Calculated properties

amorphous In-Ga-Zn-O (In:Ga:Zn = 1:1:4), metal with a share of the trapped electrons at an O vacancy holding one H (charge -1; with two electrons trapped on metals)
functional: LAK on r²SCAN geometries
remark: such values missed their lab check, which had only other elements; a learned potential made the glass; most sites may ionize in a larger cell; some sites include a lasting rearrangement of the glass; most sites are probably less stable than at charge +1
size of the quadrupole coupling C_Q of ¹¹⁵In (mean over 8 sites where that is In): 277 MHz
size of the quadrupole coupling C_Q of ¹¹⁵In (lowest of 8 sites where that is In): 136 MHz
size of the quadrupole coupling C_Q of ¹¹⁵In (highest of 8 sites where that is In): 467 MHz
scatter (1σ) of the size of the quadrupole coupling C_Q of ¹¹⁵In (over 8 sites where that is In): 112 MHz

amorphous In-Ga-Zn-O (In:Ga:Zn = 5:1:6), nearest metal to an H on metal at an O vacancy holding one H (charge +1)
functional: r2SCAN
remark: such values missed their lab check, which had only other elements; a learned potential made the glass
size of the quadrupole coupling C_Q of ¹¹⁵In (mean over 4 sites where that is In): 305 MHz
size of the quadrupole coupling C_Q of ¹¹⁵In (lowest of 4 sites where that is In): 199 MHz
size of the quadrupole coupling C_Q of ¹¹⁵In (highest of 4 sites where that is In): 430 MHz
scatter (1σ) of the size of the quadrupole coupling C_Q of ¹¹⁵In (over 4 sites where that is In): 113 MHz

amorphous In-Ga-Zn oxide (In:Ga:Zn = 2:1:2), nearest metal to an H on metal at an O vacancy holding one H (charge -1; with two electrons trapped on metals)
functional: HSE06 on r²SCAN geometries
remark: such values missed their lab check, which had only other elements; a learned potential made the glass; most sites may ionize in a larger cell; some sites aren't minima in HSE06; some sites include a lasting rearrangement of the glass; most sites are probably less stable than at charge +1
size of the quadrupole coupling C_Q of ¹¹⁵In (mean over 5 sites where that is In): 309 MHz
size of the quadrupole coupling C_Q of ¹¹⁵In (lowest of 5 sites where that is In): 181 MHz
size of the quadrupole coupling C_Q of ¹¹⁵In (highest of 5 sites where that is In): 523 MHz
scatter (1σ) of the size of the quadrupole coupling C_Q of ¹¹⁵In (over 5 sites where that is In): 143 MHz

low-density non-crystalline InGaZnO4 (mass density 5.53 g/cm³), nearest metal to an H on metal at an O vacancy holding one H (charge +1)
functional: HSE06 on r²SCAN geometries
remark: such values missed their lab check, which had only other elements; a learned potential made the glass; some sites aren't minima in HSE06; some sites include a lasting rearrangement of the glass
size of the quadrupole coupling C_Q of ¹¹⁵In (mean over 6 sites where that is In): 256 MHz
size of the quadrupole coupling C_Q of ¹¹⁵In (lowest of 6 sites where that is In): 191 MHz
size of the quadrupole coupling C_Q of ¹¹⁵In (highest of 6 sites where that is In): 329 MHz
scatter (1σ) of the size of the quadrupole coupling C_Q of ¹¹⁵In (over 6 sites where that is In): 53 MHz

amorphous In-Ga-Zn oxide (In:Ga:Zn = 2:2:1), metal with a share of the trapped electrons at interstitial H (charge -1; with two electrons trapped on metals)
functional: r2SCAN
remark: such values missed their lab check, which had only other elements; a learned potential made the glass; some sites may ionize in a larger cell; some sites aren't minima in HSE06; some sites include a lasting rearrangement of the glass; most sites are probably less stable than at charge +1
size of the quadrupole coupling C_Q of ¹¹⁵In (mean over 39 sites where that is In): 260 MHz
size of the quadrupole coupling C_Q of ¹¹⁵In (lowest of 39 sites where that is In): 114 MHz
size of the quadrupole coupling C_Q of ¹¹⁵In (highest of 39 sites where that is In): 468 MHz
scatter (1σ) of the size of the quadrupole coupling C_Q of ¹¹⁵In (over 39 sites where that is In): 81 MHz
size of the quadrupole coupling C_Q of ¹¹⁵In (mean over the 10 sites where it's bonded to 3 O): 306 MHz
size of the quadrupole coupling C_Q of ¹¹⁵In (mean over the 18 sites where it's bonded to 4 O): 260 MHz

amorphous In-Ga-Zn-O (In:Ga:Zn = 10:1:1), nearest metal to an H on metal at an O vacancy holding two H (charge 0)
functional: r2SCAN
remark: such values missed their lab check, which had only other elements; a learned potential made the glass
size of the quadrupole coupling C_Q of ¹¹⁵In (mean over 7 sites where that is In): 191 MHz
size of the quadrupole coupling C_Q of ¹¹⁵In (lowest of 7 sites where that is In): 77 MHz
size of the quadrupole coupling C_Q of ¹¹⁵In (highest of 7 sites where that is In): 311 MHz
scatter (1σ) of the size of the quadrupole coupling C_Q of ¹¹⁵In (over 7 sites where that is In): 86 MHz

amorphous In-Ga-Zn-O (In:Ga:Zn = 2:3:1), metal with a share of the trapped electrons at an O vacancy (charge 0)
functional: r2SCAN
remark: such values missed their lab check, which had only other elements; a learned potential made the glass; some sites may ionize in a larger cell
size of the quadrupole coupling C_Q of ¹¹⁵In (mean over 5 sites where that is In): 251 MHz
size of the quadrupole coupling C_Q of ¹¹⁵In (lowest of 5 sites where that is In): 98 MHz
size of the quadrupole coupling C_Q of ¹¹⁵In (highest of 5 sites where that is In): 339 MHz
scatter (1σ) of the size of the quadrupole coupling C_Q of ¹¹⁵In (over 5 sites where that is In): 91 MHz

indium gallium oxide (amorphous, 1 In per 1 Ga), metal atom (of those within 4 Å) whose 1s level changes most at an O vacancy (charge +2)
functional: LAK on r²SCAN geometries
remark: such values missed their lab check, which had only other elements; a learned potential made the glass; some sites include a lasting rearrangement of the glass
size of the quadrupole coupling C_Q of ¹¹⁵In (mean over 10 sites where that is In): 238 MHz
size of the quadrupole coupling C_Q of ¹¹⁵In (lowest of 10 sites where that is In): 96 MHz
size of the quadrupole coupling C_Q of ¹¹⁵In (highest of 10 sites where that is In): 386 MHz
scatter (1σ) of the size of the quadrupole coupling C_Q of ¹¹⁵In (over 10 sites where that is In): 87 MHz
size of the quadrupole coupling C_Q of ¹¹⁵In (mean over the 4 sites where it's bonded to 5 O): 205 MHz
size of the quadrupole coupling C_Q of ¹¹⁵In (mean over the 4 sites where it's bonded to 6 O): 240 MHz

non-crystalline In2O3, nearest metal to an H on metal at an O vacancy holding two H (charge +2)
functional: HSE06 on r²SCAN geometries
remark: such values missed their lab check, which had only other elements; a learned potential made the glass
size of the quadrupole coupling C_Q of ¹¹⁵In (mean over 4 sites where that is In): 247 MHz
size of the quadrupole coupling C_Q of ¹¹⁵In (lowest of 4 sites where that is In): 88 MHz
size of the quadrupole coupling C_Q of ¹¹⁵In (highest of 4 sites where that is In): 355 MHz
scatter (1σ) of the size of the quadrupole coupling C_Q of ¹¹⁵In (over 4 sites where that is In): 113 MHz

amorphous In-Ga-Zn-O (In:Ga:Zn = 3:1:1), metal with a share of the trapped electrons at an O vacancy (charge 0)
functional: LAK on r²SCAN geometries
remark: such values missed their lab check, which had only other elements; a learned potential made the glass; some sites may ionize in a larger cell; some sites include a lasting rearrangement of the glass
size of the quadrupole coupling C_Q of ¹¹⁵In (mean over 20 sites where that is In): 232 MHz
size of the quadrupole coupling C_Q of ¹¹⁵In (lowest of 20 sites where that is In): 130 MHz
size of the quadrupole coupling C_Q of ¹¹⁵In (highest of 20 sites where that is In): 441 MHz
scatter (1σ) of the size of the quadrupole coupling C_Q of ¹¹⁵In (over 20 sites where that is In): 85 MHz
size of the quadrupole coupling C_Q of ¹¹⁵In (mean over the 15 sites where it's bonded to 4 O): 227 MHz
size of the quadrupole coupling C_Q of ¹¹⁵In (mean over the 3 sites where it's bonded to 5 O): 164 MHz

amorphous In-Zn oxide (In:Zn = 1:1), nearest metal to an H on metal at an O vacancy holding one H (charge +1)
functional: HSE06 on r²SCAN geometries
remark: such values missed their lab check, which had only other elements; a learned potential made the glass; some sites include a lasting rearrangement of the glass
size of the quadrupole coupling C_Q of ¹¹⁵In (mean over 6 sites where that is In): 226 MHz
size of the quadrupole coupling C_Q of ¹¹⁵In (lowest of 6 sites where that is In): 167 MHz
size of the quadrupole coupling C_Q of ¹¹⁵In (highest of 6 sites where that is In): 269 MHz
scatter (1σ) of the size of the quadrupole coupling C_Q of ¹¹⁵In (over 6 sites where that is In): 41 MHz

amorphous In-Ga-Zn-O (In:Ga:Zn = 4:1:1), nearest metal to an H on metal at an O vacancy holding one H (charge +1)
functional: HSE06 on r²SCAN geometries
remark: such values missed their lab check, which had only other elements; a learned potential made the glass; some sites include a lasting rearrangement of the glass
size of the quadrupole coupling C_Q of ¹¹⁵In (mean over 8 sites where that is In): 250 MHz
size of the quadrupole coupling C_Q of ¹¹⁵In (lowest of 8 sites where that is In): 70 MHz
size of the quadrupole coupling C_Q of ¹¹⁵In (highest of 8 sites where that is In): 404 MHz
scatter (1σ) of the size of the quadrupole coupling C_Q of ¹¹⁵In (over 8 sites where that is In): 113 MHz
size of the quadrupole coupling C_Q of ¹¹⁵In (mean over the 5 sites where it's bonded to 4 O and 1 H): 301 MHz
size of the quadrupole coupling C_Q of ¹¹⁵In (mean over the 3 sites where it's bonded to 5 O and 1 H): 164 MHz

amorphous In-Ga-Zn-O (In:Ga:Zn = 4:2:3), metal with a share of the trapped electrons at an O vacancy (charge 0)
functional: r2SCAN
remark: such values missed their lab check, which had only other elements; a learned potential made the glass; some sites may ionize in a larger cell; some sites include a lasting rearrangement of the glass
size of the quadrupole coupling C_Q of ¹¹⁵In (mean over 21 sites where that is In): 233 MHz
size of the quadrupole coupling C_Q of ¹¹⁵In (lowest of 21 sites where that is In): 85 MHz
size of the quadrupole coupling C_Q of ¹¹⁵In (highest of 21 sites where that is In): 453 MHz
scatter (1σ) of the size of the quadrupole coupling C_Q of ¹¹⁵In (over 21 sites where that is In): 92 MHz
size of the quadrupole coupling C_Q of ¹¹⁵In (mean over the 3 sites where it's bonded to 3 O): 308 MHz
size of the quadrupole coupling C_Q of ¹¹⁵In (mean over the 11 sites where it's bonded to 4 O): 251 MHz

amorphous In-Ga-Zn oxide (In:Ga:Zn = 2:1:1), metal with a share of the trapped electrons at an O vacancy holding one H (charge -1; with two electrons trapped on metals)
functional: LAK on r²SCAN geometries
remark: such values missed their lab check, which had only other elements; a learned potential made the glass; most sites may ionize in a larger cell; some sites aren't minima in HSE06; some sites include a lasting rearrangement of the glass; most sites are probably less stable than at charge +1
size of the quadrupole coupling C_Q of ¹¹⁵In (mean over 17 sites where that is In): 298 MHz
size of the quadrupole coupling C_Q of ¹¹⁵In (lowest of 17 sites where that is In): 207 MHz
size of the quadrupole coupling C_Q of ¹¹⁵In (highest of 17 sites where that is In): 378 MHz
scatter (1σ) of the size of the quadrupole coupling C_Q of ¹¹⁵In (over 17 sites where that is In): 60 MHz
size of the quadrupole coupling C_Q of ¹¹⁵In (mean over the 4 sites where it's bonded to 3 O): 279 MHz
size of the quadrupole coupling C_Q of ¹¹⁵In (mean over the 10 sites where it's bonded to 4 O): 301 MHz

amorphous In-Ga-Zn oxide (In:Ga:Zn = 1:1:2), metal with a share of the trapped electrons at an O vacancy (charge 0)
functional: r2SCAN
remark: such values missed their lab check, which had only other elements; a learned potential made the glass; some sites may ionize in a larger cell; some sites aren't minima in HSE06; some sites include a lasting rearrangement of the glass
size of the quadrupole coupling C_Q of ¹¹⁵In (mean over 12 sites where that is In): 297 MHz
size of the quadrupole coupling C_Q of ¹¹⁵In (lowest of 12 sites where that is In): 92 MHz
size of the quadrupole coupling C_Q of ¹¹⁵In (highest of 12 sites where that is In): 429 MHz
scatter (1σ) of the size of the quadrupole coupling C_Q of ¹¹⁵In (over 12 sites where that is In): 91 MHz

amorphous In-Ga-Zn-O (In:Ga:Zn = 1:2:1), metal atom (of those within 4 Å) whose 1s level changes most at an O vacancy (charge +2)
functional: r2SCAN
remark: such values missed their lab check, which had only other elements; a learned potential made the glass; some sites include a lasting rearrangement of the glass
size of the quadrupole coupling C_Q of ¹¹⁵In (mean over 4 sites where that is In): 224 MHz
size of the quadrupole coupling C_Q of ¹¹⁵In (lowest of 4 sites where that is In): 156 MHz
size of the quadrupole coupling C_Q of ¹¹⁵In (highest of 4 sites where that is In): 314 MHz
scatter (1σ) of the size of the quadrupole coupling C_Q of ¹¹⁵In (over 4 sites where that is In): 67 MHz

amorphous In-Ga-Zn-O (In:Ga:Zn = 1:4:1), metal with a share of the trapped electrons at interstitial H (charge -1; with two electrons trapped on metals)
functional: HSE06 on r²SCAN geometries
remark: such values missed their lab check, which had only other elements; a learned potential made the glass; some sites may ionize in a larger cell; most sites include a lasting rearrangement of the glass; most sites are probably less stable than at charge +1
size of the quadrupole coupling C_Q of ¹¹⁵In (mean over 9 sites where that is In): 347 MHz
size of the quadrupole coupling C_Q of ¹¹⁵In (lowest of 9 sites where that is In): 182 MHz
size of the quadrupole coupling C_Q of ¹¹⁵In (highest of 9 sites where that is In): 517 MHz
scatter (1σ) of the size of the quadrupole coupling C_Q of ¹¹⁵In (over 9 sites where that is In): 101 MHz

amorphous In-Ga-Zn-O (In:Ga:Zn = 3:2:1), metal with a share of the trapped electrons at an O vacancy (charge 0)
functional: HSE06 on r²SCAN geometries
remark: such values missed their lab check, which had only other elements; a learned potential made the glass; some sites may ionize in a larger cell; some sites aren't minima in HSE06
size of the quadrupole coupling C_Q of ¹¹⁵In (mean over 9 sites where that is In): 264 MHz
size of the quadrupole coupling C_Q of ¹¹⁵In (lowest of 9 sites where that is In): 157 MHz
size of the quadrupole coupling C_Q of ¹¹⁵In (highest of 9 sites where that is In): 372 MHz
scatter (1σ) of the size of the quadrupole coupling C_Q of ¹¹⁵In (over 9 sites where that is In): 79 MHz

amorphous In-Ga-Zn-O (In:Ga:Zn = 5:1:3), metal with a share of the trapped electrons at interstitial H (charge -1; with two electrons trapped on metals)
functional: r2SCAN
remark: such values missed their lab check, which had only other elements; a learned potential made the glass; most sites may ionize in a larger cell; some sites aren't minima in HSE06; most sites include a lasting rearrangement of the glass; most sites are probably less stable than at charge +1
size of the quadrupole coupling C_Q of ¹¹⁵In (mean over 21 sites where that is In): 240 MHz
size of the quadrupole coupling C_Q of ¹¹⁵In (lowest of 21 sites where that is In): 121 MHz
size of the quadrupole coupling C_Q of ¹¹⁵In (highest of 21 sites where that is In): 422 MHz
scatter (1σ) of the size of the quadrupole coupling C_Q of ¹¹⁵In (over 21 sites where that is In): 73 MHz
size of the quadrupole coupling C_Q of ¹¹⁵In (mean over the 4 sites where it's bonded to 3 O): 320 MHz
size of the quadrupole coupling C_Q of ¹¹⁵In (mean over the 12 sites where it's bonded to 4 O): 226 MHz

indium gallium oxide (amorphous, 3 In per 1 Ga), metal with a share of the trapped electrons at an O vacancy holding one H (charge -1; with two electrons trapped on metals)
functional: LAK on r²SCAN geometries
remark: such values missed their lab check, which had only other elements; a learned potential made the glass; most sites may ionize in a larger cell; some sites include a lasting rearrangement of the glass; most sites are probably less stable than at charge +1
size of the quadrupole coupling C_Q of ¹¹⁵In (mean over 11 sites where that is In): 304 MHz
size of the quadrupole coupling C_Q of ¹¹⁵In (lowest of 11 sites where that is In): 150 MHz
size of the quadrupole coupling C_Q of ¹¹⁵In (highest of 11 sites where that is In): 495 MHz
scatter (1σ) of the size of the quadrupole coupling C_Q of ¹¹⁵In (over 11 sites where that is In): 107 MHz